Calculated properties

amorphous indium gallium zinc oxide with an atomic ratio of In:Ga:Zn = 2:1:2, O atom (bonded to 2 In and 2 Zn; 2.51 Å from the defect) at an O vacancy (charge +2; the missing O was bonded to 1 In, 1 Ga and 1 Zn; nearest metals Zn at 2.3 Å, Ga at 2.7 Å, In at 3.0 Å, In at 3.1 Å and Ga at 3.4 Å) / r²SCAN (remark: such values missed their lab check; a learned potential made the glass; the sign means little, as η is near 1) / nuclear quadrupole coupling constant C_Q of ¹⁷O: 2.31 MHz / η (EFG): 0.94
beta-Ga2O3 (space group C2/m), native O interstitial, charge +1, at a 3-fold site of O, C1 symmetry, local vibrational mode: the only one, mainly a stretch of O-O / r²SCAN (remark: its lab check passed, but had no case like this) / wave number within the harmonic approximation: 1153 1/cm / harmonic wavenumber after ¹⁶O → ¹⁸O isotopic substitution of the defect's oxygen: 1120 1/cm / harmonic wavenumber after ¹⁶O → ¹⁸O isotope substitution at an O site 1.33 Å from the defect O atom: 1121 1/cm
amorphous SiO2 with 4.1 OH per nm², tricarbonyl(trimethylenemethane)ruthenium adsorbed on a full inhibitor layer of trimethoxy(phenyl)silane (bound by SiPh(OMe)3 + H* → SiC8H11O2* + CH4O; 2.1 per nm²), 1.45 nm² cell / rev-vdW-DF2//r²SCAN+rVV10 (remark: not checked against measurements; one patch of a glass that a learned potential made; the slab has a lower form) / ΔE_ads for the molecularly adsorbed state (negative = stable): -0.58 eV
SiH3OC(CH3)(CHC(CH3)(O)) adsorbed on the Mo (110) facet / detailed balance with unit sticking on optB88-vdW//rev-vdW-DF2 (remark: the same calculation in rev-vdW-DF2 missed its lab check on binding energies; a lower, chelated state may have been missed; some starts fell apart, so it may be short-lived) / log10 of the rate constant for desorption in s⁻¹ at 200 °C: -25.5 / log10 of the rate constant for desorption in s⁻¹ at 300 °C: -17.6 / log10 of the rate constant for desorption in s⁻¹ at 400 °C: -12.0
cyclo[CH(SiCl3)CHCHCHCH]* -> cyclo[CH(SiCl2)CHCHCHCH]* + Cl* on Si-terminated Mo3Si(110) / harmonic transition-state theory on rev-vdW-DF2 (remark: this method missed its lab check on barriers; DFT didn't follow the whole path) / 200 °C forward rate constant, log10(k/s⁻¹): 6.1 / 300 °C forward rate constant, log10(k/s⁻¹): 7.3 / 400 °C forward rate constant, log10(k/s⁻¹): 8.3 / log10 of the reverse rate coefficient in s⁻¹ per surface site at 300 °C, for unit coverages of the reacting species: -5.7 / base-10 logarithm of the reactive sticking coefficient at 300 °C: -4.1
OH/H-terminated Si(100)-(2×1) (one of each per dimer, all OH on the same side of the dimer row), reacted BCl3 (split into BCl2HO (with OH from the slab, with no bond to the surface) and Cl (on Si)), 0.85 nm⁻² coverage / r²SCAN on r²SCAN+rVV10 geometries (remark: other products may be lower) / ΔE_vac (adsorbate-covered minus adsorbate-free surface): 0.74 eV
two-atom system of uncharged Sb and La in free space, energies in the center-of-mass system, collision at zero impact parameter, lowest state found / scalar-relativistic LDA (remark: not checked against measurements) / distance of closest approach at 1000 eV: 0.741 Å / distance of closest approach at 3000 eV: 0.534 Å
electron-induced heterolytic dissociation CH3CF2 → CF2⁻ + CH3⁺ in the gas phase, parent molecule: 1,1-difluoroethyl radical / CCSD(T)//ωB97X-D3(BJ) (remark: not checked against measurements) / thermochemical threshold at 0 K: 12.15 eV
CoAl (space group Pm-3m), suspended (110)-oriented film, 3.99 nm in thickness,, 20 monolayers, 300 K, transport along [1-10] / r²SCAN on rescaled PBEsol geometries (remark: not checked against measurements) / ballistic conductance per unit width at E − E_F = -0.2 eV: 16.9 G₀/nm / ballistic conductance per unit width at E − E_F = -0.1 eV: 17.3 G₀/nm / ballistic conductance per unit width at E − E_F = +0.1 eV: 19.2 G₀/nm / ballistic conductance per unit width at E − E_F = +0.2 eV: 24.5 G₀/nm
ionizing electron–CF3CH2OCF2CHF2 collision in the gas phase that yields the CHF2CF2OCH2 cation, a neutral CF3 fragment and 2 free electrons, parent molecule: 1,1,2,2-tetrafluoroethyl 2,2,2-trifluoroethyl ether / ωB97M-V//ωB97X-D3(BJ) / thermochemical threshold at 0 K: 11.89 eV
amorphous Si3N4 with surface densities of 4.3 NH2 and 4.3 NH per nm², MoO2Br2 adsorbed, 1.16 nm² of surface per supercell / r²SCAN+rVV10 (remark: not checked against measurements; one patch of a glass that a learned potential made; the slab has a lower form) / ΔE_ads for the molecularly adsorbed state (negative = stable): -1.52 eV
bare W(110), trichloro(propyl)silane adsorbed, 1.13 nm² cell / rev-vdW-DF2//r²SCAN+rVV10 (remark: this method missed its lab check on desorption) / ΔE_ads for the molecularly adsorbed state (negative = stable): -0.82 eV
gaseous S2F2⁻, doublet, anion of: disulfur difluoride / ωB97X-D3(BJ) / harmonic frequency 1 of 6 (lowest to highest): 76 1/cm / harmonic frequency 2 of 6 (lowest to highest): 108 1/cm / harmonic frequency 3 of 6 (lowest to highest): 262 1/cm / harmonic frequency 4 of 6 (lowest to highest): 280 1/cm / harmonic frequency 5 of 6 (lowest to highest): 571 1/cm / harmonic frequency 6 of 6 (lowest to highest): 586 1/cm
amorphous-phase Hf2Si2O5N2, reaction Si-N + H2O → Si-OH + H-N of one molecule with one Si-N bond, for a single 1.69 Å bond selected for its low transition-state energy, attacked Si coordinated by 3 O and 1 N, leaving N by 1 Si and 3 Hf at 95°, 97° and 138° to that bond / rev-vdW-DF2 on r²SCAN+rVV10 geometries (remark: barely checked against measurements; a learned potential made the glass; other bonds change too; probably about 0.2 eV too low, to judge by coupled cluster on molecules; the search is unsure in glasses with a metal; the attacked bond doesn't fully break) / ΔE‡ (relative to the separated gas molecule and glass): 0.24 eV
amorphous indium gallium zinc oxide with an atomic ratio of In:Ga:Zn = 1:4:1, Ga atom (neighbours O at 1.85, 1.86, 1.86 and 1.87 Å; nearest metal Ga at 3.09 Å; 2.93 Å from the defect) at interstitial H (charge 0; as H on metal; nearest metals Zn at 1.7 Å, Zn at 1.8 Å, Ga at 2.9 Å, Ga at 3.0 Å and In at 3.1 Å) / HSE06 on r²SCAN geometries (remark: a learned potential made the glass; the structure isn't a minimum in HSE06; this form is never the stable one in HSE06) / N_s↑ − N_s↓ in the atom's PAW sphere: -0.001 electrons / p component of the local spin magnetization in the PAW sphere: -0.002 electrons / net spin of d character in the atom's projector augmented-wave sphere: 0.000 electrons
a 5-layer stack of WS2 in AbA CaC AcA CaC AcA stacking, sites lettered from the bottom, anions in capitals / optB86b-vdW (remark: not checked against measurements) / lattice parameter fixed to that of the isolated monolayer: 3.168 Å / interlayer binding energy per van der Waals gap: 25.33 meV/Å² / Δφ (electrostatic potential in vacuum, above minus below): 57.4 mV / 2D sheet polarization normal to the plane (positive toward the top): 0.508 pC/m